Simulation summary

Calculations on an In atom (bonded to 6 O; 2.21 Å from the defect) at an O vacancy holding one H (charge +1; as H on metal; the missing O was bonded to 1 In and 2 Zn; nearest metals Zn at 1.8 Å, In at 2.2 Å, Zn at 2.3 Å, In at 2.8 Å and Ga at 3.1 Å) in amorphous InGaZnO4 (cooled at 270 K/ps) with r²SCAN (remark: not checked against measurements; a learned potential made the glass; includes a lasting rearrangement of the glass; without the cell's charged background, about 0.2 eV higher per unit of positive charge; with the core hole its sign may differ) yield an initial-state In 1s core-level shift (CLS) from the mean In binding energy in the defect-free film of 0.51 eV and a defect-induced initial-state shift in the In 1s binding energy of the same atom of 0.56 eV. Calculations on an In atom (bonded to 5 O; to 4 O without the defect; 3.44 Å from the defect) at interstitial H (charge +1; as a hydroxyl; nearest metals In at 2.5 Å, Zn at 2.5 Å, Zn at 2.5 Å, Ga at 2.7 Å and Ga at 3.0 Å) in amorphous phase of In-Ga-Zn-O with 3:1:2 cation stoichiometry with r²SCAN (remark: not checked against measurements; a learned potential made the glass; without the cell's charged background, about 0.2 eV higher per unit of positive charge; with the core hole its sign may differ) yield an initial-state In 1s core-level shift (CLS) from the mean In binding energy in the defect-free film of -0.31 eV and a defect-induced initial-state shift in the In 1s binding energy of the same atom of -0.10 eV. With r²SCAN, we obtain for an In atom (bonded to 4 O; to 5 O without the defect; 3.93 Å from the defect) at an O vacancy holding one H (charge -1; as H on metal; the missing O was bonded to 1 In and 2 Ga; nearest metals Ga at 1.7 Å, In at 1.8 Å, Ga at 2.3 Å, Ga at 3.2 Å and Ga at 3.3 Å) in amorphous phase of In-Ga-Zn-O with 1:4:1 cation stoichiometry (remark: not checked against measurements; a learned potential made the glass; metals trap two of the electrons, and in HSE06 such forms are almost never as stable as charge +1; without the cell's charged background, about 0.2 eV higher per unit of positive charge; with the core hole its sign may differ) an initial-state In 1s core-level shift (CLS) from the mean In binding energy in the defect-free film of 0.18 eV and a defect-induced initial-state shift in the In 1s binding energy of the same atom of 0.06 eV. Calculations on an In atom (bonded to 6 O; 3.69 Å from the defect) at interstitial H (charge +1; as a hydroxyl; nearest metals Ga at 2.4 Å, Zn at 2.6 Å, Zn at 2.8 Å, Ga at 2.8 Å and In at 3.0 Å) in amorphous phase of In-Ga-Zn-O with 1:1:2 cation stoichiometry with r²SCAN (remark: not checked against measurements; a learned potential made the glass; without the cell's charged background, about 0.2 eV higher per unit of positive charge; with the core hole its sign may differ) yield an initial-state In 1s core-level shift (CLS) from the mean In binding energy in the defect-free film of -0.04 eV and a defect-induced initial-state shift in the In 1s binding energy of the same atom of -0.06 eV. With r²SCAN, we obtain for an In atom (bonded to 5 O; 3.30 Å from the defect) at an O vacancy holding two H (charge +2; as one H on metal and a hydroxyl; the missing O was bonded to 3 In; nearest metals In at 2.1 Å, In at 2.1 Å, In at 2.3 Å, In at 3.4 Å and In at 3.6 Å) in a-InZnO (In:Zn = 5:1) (remark: not checked against measurements; a learned potential made the glass; includes a lasting rearrangement of the glass; without the cell's charged background, about 0.2 eV higher per unit of positive charge; with the core hole its sign may differ) an initial-state In 1s core-level shift (CLS) from the mean In binding energy in the defect-free film of 0.33 eV and a defect-induced initial-state shift in the In 1s binding energy of the same atom of 0.27 eV. With r²SCAN, we obtain for an In atom (bonded to 5 O; 3.72 Å from the defect) at an O vacancy holding one H (charge +1; as H on metal; the missing O was bonded to 4 In; nearest metals In at 2.1 Å, In at 2.2 Å, In at 2.3 Å, In at 3.0 Å and Ga at 3.3 Å) in a-InGaO (In:Ga = 3:1) (remark: not checked against measurements; a learned potential made the glass; without the cell's charged background, about 0.2 eV higher per unit of positive charge; with the core hole its sign may differ) an initial-state In 1s core-level shift (CLS) from the mean In binding energy in the defect-free film of 0.42 eV and a defect-induced initial-state shift in the In 1s binding energy of the same atom of 0.30 eV. With r²SCAN, we obtain for an In atom (bonded to 6 O; 3.47 Å from the defect) at an O vacancy holding one H (charge +1; as H on metal; the missing O was bonded to 4 In; nearest metals In at 2.0 Å, In at 2.5 Å, In at 2.6 Å, In at 3.0 Å and In at 3.7 Å) in amorphous In2O3 (remark: not checked against measurements; a learned potential made the glass; without the cell's charged background, about 0.2 eV higher per unit of positive charge; with the core hole its sign may differ) an initial-state In 1s core-level shift (CLS) from the mean In binding energy in the defect-free film of -0.05 eV and a defect-induced initial-state shift in the In 1s binding energy of the same atom of -0.05 eV. With r²SCAN, we obtain for an In atom (bonded to 4 O and 1 H; to 5 O without the defect; 1.99 Å from the defect) at an O vacancy holding one H (charge +1; as H on metal; the missing O was bonded to 3 In and 1 Zn; nearest metals In at 2.1 Å, In at 2.2 Å, Zn at 2.4 Å, In at 2.8 Å and In at 3.4 Å) in amorphous In-Ga-Zn oxide (In:Ga:Zn = 10:1:1) (remark: not checked against measurements; a learned potential made the glass; without the cell's charged background, about 0.2 eV higher per unit of positive charge; with the core hole its sign may differ) an initial-state In 1s core-level shift (CLS) from the mean In binding energy in the defect-free film of 0.32 eV and a defect-induced initial-state shift in the In 1s binding energy of the same atom of 0.40 eV. Calculations on an In atom (bonded to 5 O; 3.65 Å from the defect) at an O vacancy holding two H (charge 0; as two H on metals; the missing O was bonded to 1 In, 1 Ga and 2 Zn; nearest metals Ga at 1.9 Å, Zn at 2.1 Å, Zn at 2.1 Å, In at 2.4 Å and Zn at 3.3 Å) in amorphous phase of In-Ga-Zn-O with 2:1:3 cation stoichiometry with r²SCAN (remark: not checked against measurements; a learned potential made the glass; with the core hole its sign may differ) yield an initial-state In 1s core-level shift (CLS) from the mean In binding energy in the defect-free film of -0.28 eV and a defect-induced initial-state shift in the In 1s binding energy of the same atom of -0.07 eV. With r²SCAN, we obtain for an In atom (bonded to 5 O; 2.62 Å from the defect) at an O vacancy (charge 0; the missing O was bonded to 3 In and 1 Ga; nearest metals In at 1.4 Å, Ga at 2.1 Å, In at 2.3 Å, In at 2.6 Å and Zn at 3.3 Å) in amorphous phase of In-Ga-Zn-O with 3:2:1 cation stoichiometry (remark: not checked against measurements; a learned potential made the glass; it may ionize in a larger cell; with the core hole its sign may differ) an initial-state In 1s core-level shift (CLS) from the mean In binding energy in the defect-free film of 0.46 eV and a defect-induced initial-state shift in the In 1s binding energy of the same atom of 0.26 eV. With r²SCAN, we obtain for an In atom (bonded to 6 O; 3.99 Å from the defect) at an O vacancy (charge 0; the missing O was bonded to 1 In and 2 Ga; nearest metals Ga at 2.0 Å, In at 2.1 Å, Ga at 2.3 Å, In at 2.4 Å and In at 3.2 Å) in a-InGaO (In:Ga = 2:1) (remark: not checked against measurements; a learned potential made the glass; with the core hole its sign may differ) an initial-state In 1s core-level shift (CLS) from the mean In binding energy in the defect-free film of -0.44 eV and a defect-induced initial-state shift in the In 1s binding energy of the same atom of 0.00 eV. With r²SCAN, we obtain for an In atom (bonded to 5 O and 1 H; to 6 O without the defect; 1.94 Å from the defect) at an O vacancy holding two H (charge +2; as one H on metal and a hydroxyl; the missing O was bonded to 3 In; nearest metals In at 1.9 Å, In at 2.1 Å, In at 2.3 Å, In at 3.1 Å and Ga at 3.3 Å) in amorphous In-Ga-Zn oxide (In:Ga:Zn = 2:1:1) (remark: not checked against measurements; a learned potential made the glass; without the cell's charged background, about 0.2 eV higher per unit of positive charge; with the core hole its sign may differ) an initial-state In 1s core-level shift (CLS) from the mean In binding energy in the defect-free film of 0.07 eV and a defect-induced initial-state shift in the In 1s binding energy of the same atom of 0.80 eV. With r²SCAN, we obtain for an In atom (bonded to 5 O; to 6 O without the defect; 2.26 Å from the defect) at an O vacancy (charge 0; the missing O was bonded to 2 In and 2 Ga; nearest metals Ga at 1.5 Å, Ga at 1.7 Å, In at 2.3 Å, In at 2.4 Å and Ga at 3.4 Å) in amorphous In-Ga-Zn oxide (In:Ga:Zn = 4:1:1) (remark: not checked against measurements; a learned potential made the glass; the structure isn't a minimum in HSE06; with the core hole its sign may differ) an initial-state In 1s core-level shift (CLS) from the mean In binding energy in the defect-free film of -0.03 eV and a defect-induced initial-state shift in the In 1s binding energy of the same atom of 0.30 eV. With r²SCAN, we obtain for an In atom (bonded to 5 O; 3.44 Å from the defect) at an O vacancy (charge 0; the missing O was bonded to 1 In, 1 Ga and 1 Zn; nearest metals In at 1.4 Å, Zn at 1.9 Å, Zn at 2.7 Å, Ga at 3.1 Å and In at 3.4 Å) in amorphous phase of In-Ga-Zn-O with 4:2:3 cation stoichiometry (remark: not checked against measurements; a learned potential made the glass; with the core hole its sign may differ) an initial-state In 1s core-level shift (CLS) from the mean In binding energy in the defect-free film of 0.12 eV and a defect-induced initial-state shift in the In 1s binding energy of the same atom of -0.08 eV. With r²SCAN, we obtain for an In atom (bonded to 6 O; 2.73 Å from the defect) at an O vacancy holding one H (charge -1; as H on metal; the missing O was bonded to 2 In and 1 Zn; nearest metals In at 1.6 Å, In at 1.8 Å, Zn at 2.3 Å, In at 3.2 Å and In at 3.3 Å) in a-InZnO (In:Zn = 1:1) (remark: not checked against measurements; a learned potential made the glass; the structure isn't a minimum in HSE06; it may ionize in a larger cell; metals trap two of the electrons, and in HSE06 such forms are almost never as stable as charge +1; without the cell's charged background, about 0.2 eV higher per unit of positive charge; with the core hole its sign may differ) an initial-state In 1s core-level shift (CLS) from the mean In binding energy in the defect-free film of -0.49 eV and a defect-induced initial-state shift in the In 1s binding energy of the same atom of 0.14 eV. With r²SCAN, we obtain for an In atom (bonded to 5 O; 2.63 Å from the defect) at an O vacancy (charge 0; the missing O was bonded to 3 In; nearest metals In at 1.8 Å, In at 2.0 Å, In at 2.6 Å, Ga at 3.4 Å and Ga at 4.0 Å) in amorphous In-Ga-Zn oxide (In:Ga:Zn = 1:2:1) (remark: not checked against measurements; a learned potential made the glass; includes a lasting rearrangement of the glass; with the core hole its sign may differ) an initial-state In 1s core-level shift (CLS) from the mean In binding energy in the defect-free film of 0.52 eV and a defect-induced initial-state shift in the In 1s binding energy of the same atom of 0.59 eV. Calculations on an In atom (bonded to 6 O; to 5 O without the defect; 2.57 Å from the defect) at interstitial H (charge -1; as a hydroxyl; nearest metals Ga at 2.4 Å, In at 2.6 Å, In at 2.7 Å, Ga at 2.8 Å and Ga at 2.9 Å) in a-InGaO (In:Ga = 1:1) with r²SCAN (remark: not checked against measurements; a learned potential made the glass; the structure isn't a minimum in HSE06; metals trap two of the electrons, and in HSE06 such forms are almost never as stable as charge +1; includes a lasting rearrangement of the glass; without the cell's charged background, about 0.2 eV higher per unit of positive charge; with the core hole its sign may differ) yield an initial-state In 1s core-level shift (CLS) from the mean In binding energy in the defect-free film of 0.13 eV and a defect-induced initial-state shift in the In 1s binding energy of the same atom of 0.21 eV. Calculations on an In atom (with a share of the trapped electrons; neighbours O at 2.07, 2.08, 2.11 and 2.19 Å; nearest metal In at 3.15 Å; 3.18 Å from the defect) at interstitial H (charge -1; as a hydroxyl; nearest metals In at 2.4 Å, In at 2.7 Å, In at 2.7 Å, In at 2.8 Å and In at 3.0 Å) in a-InGaO (In:Ga = 1:2) with r²SCAN (remark: not checked against measurements; a learned potential made the glass; it may ionize in a larger cell; metals trap two of the electrons, and in HSE06 such forms are almost never as stable as charge +1; includes a lasting rearrangement of the glass; without the cell's charged background, about 0.2 eV higher per unit of positive charge; with the core hole its sign may differ) yield an initial-state In 1s core-level shift (CLS) from the mean In binding energy in the defect-free film of 0.23 eV and a defect-induced initial-state shift in the In 1s binding energy of the same atom of 0.24 eV. With r²SCAN, we obtain for an In atom (with a share of the trapped electrons; neighbours O at 2.20, 2.22, 2.23 and 2.25 Å; nearest metal In at 2.91 Å; 1.82 Å from the defect) at an O vacancy holding one H (charge -1; as H on metal; the missing O was bonded to 2 In, 1 Ga and 1 Zn; nearest metals In at 1.8 Å, In at 1.9 Å, In at 2.7 Å, In at 3.3 Å and Ga at 3.6 Å) in amorphous phase of In-Ga-Zn-O with 5:1:3 cation stoichiometry (remark: not checked against measurements; a learned potential made the glass; it may ionize in a larger cell; metals trap two of the electrons, and in HSE06 such forms are almost never as stable as charge +1; without the cell's charged background, about 0.2 eV higher per unit of positive charge; with the core hole its sign may differ) an initial-state In 1s core-level shift (CLS) from the mean In binding energy in the defect-free film of 0.34 eV and a defect-induced initial-state shift in the In 1s binding energy of the same atom of 0.29 eV. Calculations on an In atom (bonded to 6 O; 3.85 Å from the defect) at an O vacancy holding two H (charge 0; as two H on metals; the missing O was bonded to 1 Ga and 3 Zn; nearest metals Ga at 1.8 Å, Zn at 2.0 Å, Zn at 2.2 Å, Zn at 2.2 Å and Ga at 3.0 Å) in amorphous phase of In-Ga-Zn-O with 1:3:2 cation stoichiometry with r²SCAN (remark: not checked against measurements; a learned potential made the glass; with the core hole its sign may differ) yield an initial-state In 1s core-level shift (CLS) from the mean In binding energy in the defect-free film of -0.09 eV and a defect-induced initial-state shift in the In 1s binding energy of the same atom of 0.21 eV. Calculations on an In atom (bonded to 5 O; 2.62 Å from the defect) at interstitial H (charge +1; as a hydroxyl; nearest metals Zn at 2.4 Å, Zn at 2.5 Å, Zn at 2.5 Å, Zn at 2.5 Å and In at 2.6 Å) in a-InZnO (In:Zn = 1:3) with r²SCAN (remark: not checked against measurements; a learned potential made the glass; without the cell's charged background, about 0.2 eV higher per unit of positive charge; with the core hole its sign may differ) yield an initial-state In 1s core-level shift (CLS) from the mean In binding energy in the defect-free film of 0.25 eV and a defect-induced initial-state shift in the In 1s binding energy of the same atom of 0.07 eV.